We ran r2SCAN+rVV10 on polar orthorhombic (Pca21) Hf0.5Zr0.5O2 with Ge on 18.8% of the cation sites (stress-free, one quasi-random Hf13Zr13Ge6O64 cell, uniform polarization reversal with oxygen crossing the cation planes, through Pbcm) (remark: not checked against measurements; the polar phase is strongly distorted) and found that its transition-state energy for polarization switching, relative to the initial polar state is 194.5 meV per formula unit, its energy of the switched state referenced to the as-built state, dopants staying on the same sites is -17.9 meV per formula unit and its spontaneous polarisation along c, taken as half the switched charge is 96.3 μC cm⁻². When ZrO2:Bi (Pca2₁, 12.5% cation-site substitution, 3.12% of O sites vacant for charge balance) (cell relaxed to zero stress, single Zr28Bi4O62 SQS, lowest-energy polarization inversion path found with no imposed uniformity, 32 f.u.) is calculated with LDA (remark: not checked against measurements), the transition-state energy for polarization switching, relative to the initial polar state is 56.6 meV per formula unit. When Pca2_1 Hf0.5Zr0.5O2:Si with 6.25% Si on the cation sublattice and 3.12% uncompensated O vacancies on the O sublattice (zero stress, one Hf15Zr15Si2O62 SQS supercell, coherent switching, oxygen moving across the cation planes, Pbcm pathway) is calculated with LDA (remark: not checked against measurements; the polar phase is strongly distorted), the transition-state energy for polarization switching, relative to the initial polar state is 181.3 meV per formula unit, the energy of the switched state referenced to the as-built state, dopants staying on the same sites is 31.8 meV per formula unit and the spontaneous polarisation along c, taken as half the switched charge is 77.0 μC cm⁻². We ran LDA on wurtzite ZnO containing 50 at.% magnesium relative to total cations ((0001) layer under equibiaxial strain of -3%, one Zn24Mg24O48 special quasi-random cell, domain-wall-free polarity inversion through the h-BN-like layered structure) (remark: not checked against measurements) and found that its transition-state energy for polarization switching, relative to the initial polar state is 368.0 meV per formula unit and its energy of the switched state referenced to the as-built state, dopants staying on the same sites is -0.1 meV per formula unit. We ran r2SCAN on wurtzite AlN with Ca on 4.17% of the cation sites and Zr on 4.17% of the cation sites (stress-free, one quasi-random Al44Ca2Zr2N48 cell, lowest unconstrained path found for polarization reversal in 48 formula units) (remark: not checked against measurements) and found that its transition-state energy for polarization switching, relative to the initial polar state is 77.8 meV per formula unit. We ran r2SCAN on polar o-Hf0.5Zr0.5O2 co-doped on the cation sublattice with La (3.12%) and Ta (3.12%) (stress-free boundary conditions, one quasirandom Hf15Zr15LaTaO64 simulation cell, whole-cell polarization switching that swaps polar and spacer layers) (remark: not checked against measurements; another path to the same state is lower) and found that its transition-state energy for polarization switching, relative to the initial polar state is 55.3 meV per formula unit. When ZrO2:Lu (Pca2₁, 6.25% cation-site substitution, 1.56% of O sites vacant for charge balance) (cell relaxed to zero stress, single Zr30Lu2O63 SQS, lowest-energy polarization inversion path found with no imposed uniformity, 32 f.u.) is calculated with LDA (remark: not checked against measurements), the transition-state energy for polarization switching, relative to the initial polar state is 21.8 meV per formula unit. When polar o-HfO2 co-doped on the cation sublattice with In (6.25%) and Nb (6.25%) (cell relaxed to zero stress, single Hf28In2Nb2O64 SQS, lowest-energy polarization inversion path found with no imposed uniformity, 32 f.u.) is calculated with r2SCAN (remark: not checked against measurements), the transition-state energy for polarization switching, relative to the initial polar state is 56.1 meV per formula unit.